DFT results

Cs4Pa3UO12 (Im-3m) / r2SCAN meta-GGA / volume per atom 17.3 A^3/atom